DFT results

Task: estimate the RPBE//r²SCAN+rVV10 result for the reaction SiMe3(NMe2) → SiMe3* + NMe2* (with further changes of bonds; SiMe3(NMe2) = (dimethylamino)trimethylsilane) on clean (001) surface of C54-type TiSi2 (cell footprint 1.57 nm²) (remark: r2SCAN+rVV10 missed its lab check on barriers; the slab has a lower form).
Answer: transition-state level, with the zero of energy at the separated reactants 1.48 eV

Task: estimate the rev-vdW-DF2//r²SCAN+rVV10 result for the reaction MoO2Cl2 → MoO2Cl* + Cl* at a full inhibitor layer of acetylacetone (enol) (bound by Hacac + OH* → C5H7O2* + H2O; 3.3 per nm²), less one molecule per cell, on a-HfO2 (6.7 OH/nm²) (cell footprint 1.19 nm²) (remark: not checked against measurements; from a constrained structure, not a true saddle; one patch of a glass that a learned potential made; the top may be a constrained point on the way into the layer).
Answer: transition-state level, with the zero of energy at the separated reactants 0.35 eV and inhibitor-induced shift in transition-state energy (inhibited minus uninhibited surface, each at its best site) 1.69 eV

Q: What does rev-vdW-DF2//r²SCAN+rVV10 give for the reaction O-H* + MoO2Cl2 → O-MoO2Cl* + HCl at a full inhibitor layer of 1,2,4-triazole (bound by triazole + OH* → C2H2N3* + H2O; 3.4 per nm²) on amorphous SiO2 with 4.1 OH per nm² (1.45 nm² cell) (remark: not checked against measurements; one patch of a glass that a learned potential made; the slab has a lower form)?
A: The transition-state level, with the zero of energy at the separated reactants is 1.55 eV, the activation energy from the adsorbed state is 2.51 eV, the reaction energy before product desorption, relative to the separated reactants is 1.24 eV and the overall energy change of reaction from isolated reactants to isolated products is 0.89 eV.

Q: What does rev-vdW-DF2//r²SCAN+rVV10 give for the reaction Mo(PhEt)2 → C16H19Mo* + H* (by C-H scission; Mo(PhEt)2 = bis(ethylbenzene)molybdenum) at a full inhibitor layer of butanal (bound by butanal → C4H7O* + ½ H2; 5.9 per nm²), less one molecule per cell, on Mo (110), bare (cell footprint 1.54 nm²) (remark: not checked against measurements)?
A: The transition-state level, with the zero of energy at the separated reactants is 1.47 eV, the activation energy from the adsorbed state is 2.02 eV, the inhibitor-induced shift in transition-state energy (inhibited minus uninhibited surface, each at its best site) is 4.55 eV and the reaction energy before product desorption, relative to the separated reactants is 0.58 eV.

Q: What does r²SCAN+rVV10 give for the reaction MoO2Cl2 → MoOCl2* + O* at a full inhibitor layer of 3-hexyne (bound by hexyne → C6H9* + ½ H2; 3.4 per nm²) on W (110), bare (cell footprint 1.48 nm²) (remark: not checked against measurements; from a constrained structure, not a true saddle; the top may be a constrained point on the way into the layer)?
A: The transition-state level, with the zero of energy at the separated reactants is -0.40 eV and the inhibitor-induced shift in transition-state energy (inhibited minus uninhibited surface, each at its best site) is 4.63 eV.

Task: estimate the rev-vdW-DF2 on r²SCAN+rVV10 geometries result for the reaction Ta-O + NH3 → Ta-NH2 + H-O of one molecule with one Ta-O bond in amorphous Ta2O5 (at one 2.07 Å bond picked as typical, with the attacked Ta bonded to 6 O, and the leaving O to 3 Ta at angles of 106° and 106° to the bond) (remark: barely checked against measurements; a learned potential made the glass; other bonds change too; probably about 0.2 eV too low, to judge by coupled cluster on molecules; the search is unsure in glasses with a metal; the attacked bond doesn't fully break; a higher saddle may lie on the way).
Answer: reaction barrier measured from the free molecule and the empty glass 1.91 eV

Q: What does rev-vdW-DF2//r²SCAN+rVV10 give for the reaction [C4H9S]* + TiCl4 → Cl* + [C4H9S]TiCl3 at a full inhibitor layer of butanethiol (bound by BuSH → C4H9S* + ½ H2; 5.7 per nm²), less one molecule per cell, on Ru (0001), bare (cell footprint 1.57 nm²) (remark: not checked against measurements; from a constrained structure, not a true saddle; the products lie above the transition state; the top may be a constrained point on the way into the layer)?
A: The transition-state level, with the zero of energy at the separated reactants is -0.01 eV.

Task: estimate the r²SCAN+rVV10 result for the reaction O-H* + MoCp2H2 → O-MoH2(C5H5)* + CpH (MoCp2H2 = bis(cyclopentadienyl)dihydridomolybdenum) at a full inhibitor layer of acetylacetone (enol) (bound by Hacac + OH* → C5H7O2* + H2O; 3.6 per nm²), less one molecule per cell, on a-Al2O3 (7.2 OH/nm²) (cell footprint 1.11 nm²) (remark: not checked against measurements; an unconfirmed saddle; one patch of a glass that a learned potential made; the slab has a lower form).
Answer: transition-state level, with the zero of energy at the separated reactants 1.90 eV, activation energy from the adsorbed state 2.56 eV and inhibitor-induced shift in transition-state energy (inhibited minus uninhibited surface, each at its best site) 1.29 eV

Q: What does optB88-vdW//r²SCAN+rVV10 give for the reaction [C2H2N3]* + Ru(EtCp)2 → EtCp* + [C2H2N3]Ru(EtCp) (Ru(EtCp)2 = bis(ethylcyclopentadienyl)ruthenium) at a full inhibitor layer of 1,2,4-triazole (bound by triazole + NH2* → C2H2N3* + NH3; 3.4 per nm²) on amorphous Si3N4 with 4.3 NH2 and 4.3 NH per nm² (1.16 nm² cell) (remark: not checked against measurements; from a constrained structure, not a true saddle; its edge-sharing tetrahedra may be unusually reactive; one patch of a glass that a learned potential made; the slab has a lower form)?
A: The transition-state level, with the zero of energy at the separated reactants is 3.67 eV and the activation energy from the adsorbed state is 4.76 eV.

Q: What does rev-vdW-DF2//r²SCAN+rVV10 give for the reaction [C2H5S]* + HfCl4 → Cl* + [C2H5S]HfCl3 at a full inhibitor layer of ethanethiol (bound by EtSH → C2H5S* + ½ H2; 6.1 per nm²) on bare Cu(111) (1.48 nm² cell) (remark: not checked against measurements; a lower path may exist; the top may be a constrained point on the way into the layer)?
A: The transition-state level, with the zero of energy at the separated reactants is 1.05 eV.

Task: estimate the PBE0-D3(BJ) on r²SCAN+rVV10 geometries result for the reaction Si-O + HF → Si-F + H-O of one molecule with one Si-O bond in BPSG dielectric containing three boron and two phosphorus atoms per 14 silicon atoms (represented by Si28B6P4O75) (minimum from a search over such bonds) (remark: barely checked against measurements; the glass is a bond-switching model; probably about 0.2 eV too low, to judge by coupled cluster on molecules).
Answer: reaction barrier measured from the free molecule and the empty glass 0.65 eV

Q: What does optB88-vdW//r²SCAN+rVV10 give for the reaction Ru(EtCp)2 → C14H17Ru* + H* (by C-H scission; Ru(EtCp)2 = bis(ethylcyclopentadienyl)ruthenium) at a full inhibitor layer of acetylacetone (enol) (bound by Hacac → C5H7O2* + ½ H2; 2.7 per nm²), less one molecule per cell, on Co (0001), bare (cell footprint 1.47 nm²) (remark: not checked against measurements; an unconfirmed saddle; the inhibitors move aside, over an unknown barrier)?
A: The transition-state level, with the zero of energy at the separated reactants is -0.40 eV, the activation energy from the adsorbed state is 0.75 eV and the inhibitor-induced shift in transition-state energy (inhibited minus uninhibited surface, each at its best site) is 0.05 eV.